Simulation summary

omega-Zr in P6/mmm by r²SCAN => density of states at the Fermi level 0.855 per eV per atom
NiAs-type cobalt monoantimonide by r²SCAN => density of states at the Fermi level 0.489 per eV per atom
Cr8P8RbSr5 in P4/mmm by r2SCAN+rVV10 => density of states at the Fermi level 0.45 per eV per atom
Ba4Nb13O22Rb in I4mm by r²SCAN => density of states at the Fermi level 0.207 per eV per atom
IrPd2SbTe2 in Pnma by r²SCAN => density of states at the Fermi level 0.462 per eV per atom
C5HfNbTaTi2 in Cm by r²SCAN => density of states at the Fermi level 0.27 per eV per atom
Cl2Cu3S in Imm2 by r²SCAN => density of states at the Fermi level 0.593 per eV per atom
Ga3Ta in P6/mmm by r²SCAN => density of states at the Fermi level 0.351 per eV per atom
AlCsGePd2 in P4/nmm by r2SCAN+rVV10 => density of states at the Fermi level 0.57 per eV per atom
As2FeMo in P21/m, spin-unpolarized by r²SCAN => density of states at the Fermi level 0.809 per eV per atom
Cs2Sc5Th3As4Te6 in R-3m by r²SCAN => density of states at the Fermi level 0.36 per eV per atom
ScTe4Zn2 in P-3m1 by r2SCAN+rVV10 => density of states at the Fermi level 0.466 per eV per atom